DFT results

GGA-PBE gives the (1 0 0) face of LaScTe (space group P4/nmm, tetragonal) (11.1 Å film) a work function of 3.04 eV.
PBE+D3(BJ) gives the (110) surface of SrAg2 (space group Imma) (8.2 Å film) a work function of 3.24 eV.
r2SCAN meta-GGA predicts that a neutral Se-on-Te antisite (next to 1 Ti and 2 Zr) in a sheet of ZrTiSe2Te2 (36-atom cell) (remark: doubtful) has a work function of 5.07 eV.
r2SCAN meta-GGA predicts that the (1 0 0) face of TiMoC (space group I-4m2, tetragonal) (6.3 Å film) has a work function of 3.96 eV.
GGA-PBEsol gives the (0 1 0) face of HfTiC (space group Cmmm, orthorhombic) (11.5 Å film) a work function of 3.55 eV.
GGA-PBEsol predicts that a 2D sheet of CuSnO2 (space group P4mm, tetragonal) (1 layer) (remark: doubtful) has a work function of 5.29 eV.
r2SCAN+rVV10 predicts that the (110) surface of Cr2In (space group I4/mmm) (8.5 Å film) has a work function of 4.80 eV.
r2SCAN meta-GGA predicts that the (11-20) surface of ThPd2H2 (space group P6/mmm) (9.2 Å film) has a work function of 3.84 eV.
DFT-LDA gives the (3 1 1) face of Ru (space group Fm-3m, cubic) (13.5 Å film) a work function of 4.81 eV. Measurements on Ru (hcp, P63/mmc) find a work function of 4.71 eV (298 K).
GGA-PBE predicts that the (0001) face of ScZn3 (space group P63/mmc, hexagonal) (6.5 Å film) has a work function of 3.82 eV.
PW91 gives the (1 1 1) face of Ta3Cu (space group Pm-3m, cubic) (7.0 Å film) a work function of 4.37 eV.
r2SCAN meta-GGA predicts that the (10-10) surface of NbReSi (space group P-62m) (11.9 Å film) has a work function of 4.53 eV.
GGA-PBEsol gives the (1 1 0) face of Heusler Ru2FeSn (8.7 Å film) a work function of 4.66 eV.
GGA-PBE predicts that the (0001) surface of Au2Cu (space group P-3m1) (20.1 Å film) has a work function of 4.86 eV.
GGA-PBEsol predicts that the (010) surface of WP2 (space group Cmc21) (16.8 Å film) has a work function of 4.96 eV.
r2SCAN meta-GGA predicts that a (0001) film of Zr (about 8 Å thick) has a work function of 3.36 eV.
WC gives the (0 1 0) face of IrCS4 (space group P21/c, monoclinic) (8.5 Å film) a work function of 4.82 eV.
GGA-PBE predicts that the (100) surface of AgCuAu2Sn2 (space group Immm) (4.1 Å film) has a work function of 4.06 eV.
r2SCAN meta-GGA gives the (11-20) face of TiMoC2 (space group R-3m, rhombohedral) (7.6 Å film) a work function of 3.94 eV.
AM05 predicts that the (10-10) face of MgIn5 (space group P-62m, hexagonal) (5.0 Å film) has a work function of 3.81 eV.
r2SCAN+rVV10 predicts that a 2D sheet of MoReS4 (space group Pm, monoclinic) (1 layer) has a work function of 4.64 eV.
WC predicts that a (100) surface slab of CaPd2As2 (about 9 Å thick (on the ordered crystal's own axes)) has a work function of 4.02 eV.
GGA-PBEsol predicts that the (0 1 0) face of Zr2NbCN2 (space group Imm2, orthorhombic) (9.0 Å film) has a work function of 2.79 eV.
GGA-PBE predicts that the (0 0 1) face of rutile RuO2 (9.4 Å film) has a work function of 4.46 eV. Experimentally, RuO2 (P42/mnm) has a work function of 4.8 eV.